Calculated properties

The (100) surface of Sr3Ga4O9 (space group P-1) (ending in O over Sr, from the bulk band edges) was studied in r2SCAN, where its electron affinity equals 1.99 eV.
Within r2SCAN, a configurationally random alloy of Y0.492Ho0.508N (space group Fm-3m, #225) is found to have a mixing energy of 1.1 meV/atom, an interaction parameter of 0.009 eV per shared site, a density of 8.12 g/cm³ and a volume above Vegard's law of 0.0 %.